DFT results

(100) IrSbS surface [Pmn2₁], 3.8 Å film by LDA -> computed band gap 0.3 eV